DFT results

At the SCAN0 level, K2O5S2 (P21/m) (-1.5% biaxial strain in the (001) plane) shows a theoretical band gap of 5.89 eV. According to DD-RSH-CAM, Ba2OS (R-3m) has a theoretical band gap of 3.78 eV. At the GW (G0W0@r2SCAN) level, AlCNSi (P3m1) (at 8 GPa) shows a theoretical band gap of 4.75 eV. At the PBEsol level, CaFeOTe (P21/m) shows a theoretical band gap of 0.48 eV. At the HSE12s level, AuIRb2 (P4/mmm) (on the lattice of Rb2AuBr) shows a theoretical band gap of 1.62 eV. At the rVV10 level, N2O2S3 (C2/c) shows a theoretical band gap of 1.37 eV. According to HSE06, Cu2MgTi (Fm-3m) has a theoretical band gap of 0.00 eV. According to HSE06, Ag4TiY (Cmmm) has a theoretical band gap of 0.00 eV. According to HSE06, Cr2MnZr (F-43m) has a theoretical band gap of 0.00 eV. According to HSE06, Al6CuTi (Fm-3m) has a theoretical band gap of 0.00 eV. According to PBEsol, Al7As2P3Sb2 (R3m) (on the lattice of Ga7P3As2Sb2) (remark: doubtful: the gap is so narrow that the bands may be crossed or inverted) has a theoretical band gap of 0.06 eV. According to MS2, ZnSc2In (Pmmm) has a theoretical band gap of 0.00 eV. According to GW (G0W0@HSE06), BiLaRb2Se4 (P2/m) has a theoretical band gap of 2.82 eV. At the GW (G0W0@r2SCAN) level, CdMg2O3 (P-3m1) (at 2 GPa) shows a theoretical band gap of 4.14 eV. According to HSE06, Ba2F2HgTe2 (P-4m2) has a theoretical band gap of 1.88 eV. According to r2SCAN+D3(BJ), La2Zn (P4/mmm) has a theoretical band gap of 0.00 eV. According to vdW-DF3-opt2, IrGaGe (F-43m) (on the lattice of CoGaGe) has a theoretical band gap of 0.00 eV. According to SG4, Ga3AlN3P (P3m1) has a theoretical band gap of 0.00 eV. At the DD-r2SCANH level, LaScIn2N4 (C2/m) shows a theoretical band gap of 2.55 eV. At the HSE06 level, Be2CdSe4Te2Zn3 (P1) shows a theoretical band gap of 2.37 eV. When unstrained ZnS (phase not stated) is measured, the band gap is 3.6 eV (bulk). At the HSEsol level, 15R-ZnS (R3m) (+3% biaxial strain in the (0001) plane) (remark: doubtful: a label or description may not fit the structure that was computed) shows a theoretical band gap of 3.02 eV. Experimentally, unstrained Co2Nb (MgCu2 type, Fd-3m) has a band gap of 0 eV (a metal, no gap). At the HSE06 level, cubic Laves phase Co2Nb (+1% uniaxial strain along [111]) shows a theoretical band gap of 0.00 eV. At the HSE06 level, MoS6SnW (Cm) shows a theoretical band gap of 0.92 eV. As measured, ILiO3 (P63) at ambient pressure has a band gap of 4.37 eV (298 K). At the RS-DDH level, ILiO3 (P63) (at 5 GPa) shows a theoretical band gap of 5.47 eV.